Simulation summary

formula; symmetry; case; theory; remark; result
zinc-blende GaP; F-43m; Sn on P's site, charge 0, spin 1/2, about C1 symmetry, nucleus: P with 4 Ga at 2.36 to 2.38 Å, 3.82 Å from the atom with the most spin; PBEsol on HSE06 geometries; -; net spin within the atom's Voronoi cell 0.052 electrons
the aqueous oxidation of the Ge-H bond of GeH2(GeH3)-H (a cluster model of germanium) by ClO⁻; -; 3 further explicit waters, etchant at 1 mol/L, one-step oxidation; B3LYP-D4/C-PCM; "this method missed its lab check; B3LYP-D4 and ωB97M-V disagree, so the saddle may be misplaced; only the oxidant's O transfer was searched, and its Cl transfer may be much faster; ωB97M-V's barriers for Ge and SiGe are far above those from measured etch rates"; Gibbs energy change at 25 °C on going from the structure at the foot of the ωB97M-V barrier to the one at its top 96.2 kJ mol⁻¹
GeSi3; P-4m2; Ta on Ge's site, an ordered alloy; DD-RSH-CAM; "spin-orbit coupling matters here, and is left out; less sure for a partly filled d or f shell; this method missed its lab check"; acceptor level (-/0) below E_c 0.26 eV
amorphous multicomponent oxide with In, Ga and Zn cations in a mole ratio of 1:4:1; -; "Ga atom (bonded to 4 O; 2.52 Å from the defect) at interstitial H (charge -1; as a hydroxyl; nearest metals Ga at 2.5 Å, In at 2.7 Å, In at 2.8 Å, In at 3.2 Å and Ga at 3.2 Å)"; LAK on r2SCAN geometries; "such values missed their lab check; a learned potential made the glass; metals trap two of the electrons, and in HSE06 such forms are almost never as stable as charge +1"; nuclear quadrupole coupling constant C_Q of ⁷¹Ga 11.4 MHz
Al(CH3)Cl adsorbed on Al/Cu-terminated θ-CuAl2(101); -; -; rev-vdW-DF2; -; "d_min(Al–Cu), adsorbate Al to surface Cu 2.37 Å; minimum Al(ads)-Al(surf) bond distance 2.79 Å; d_min(Cl–Al), adsorbate Cl to surface Al 2.55 Å; intramolecular Al–C bond length of the adsorbed species 1.96 Å; intramolecular C–H bond length of the adsorbed species 1.10 Å; intramolecular Al–Cl bond length of the adsorbed species 2.28 Å"
Ni on 1L 1T-PtSe2 (one adsorbed atom); -; -; PBEsol; the same calculation in r2SCAN+rVV10 missed its lab check on barriers; lowest-barrier direction's hop activation energy 0.494 eV
amorphous InGaZnO4 with 6.9 OH/nm²; -; "loss peak (mostly the Si-H stretch of SiH3 bonded to O; the lower in wavenumber of 2 such) in the infrared difference spectrum (after less before, reacting groups only, field normal to the surface, 20 cm-1 line width) of the step O-H* + O-SiH3* → (O)2SiH2* + H2 (earlier: SiH3(NiPr2) binds at O-H and loses NiPr2 as HNiPr2), 1.2 nm² surface cell"; r2SCAN+rVV10; "such values missed their lab check in r2SCAN+rVV10; one small patch, and a learned potential made the glass; the product may have lower forms"; ω_harm 2166 cm-1
wurtzite GaN; P63mc; B dopant on a Ga site adjacent to a Sn dopant on a Ga site, charge +1, atom: B with 4 N at 1.63 to 1.69 Å, part of the defect; r2SCAN ΔSCF; such values missed their lab check, which had only other elements; "ΔE_B(B 1s) relative to B_Ga (q = 0) 0.45 eV; initial-state term of ΔE_B(B 1s) (reference: B on the Ga site, defect charge 0) 0.44 eV; final-state component of the B 1s CLS (vs. B_Ga with q = 0) 0.01 eV"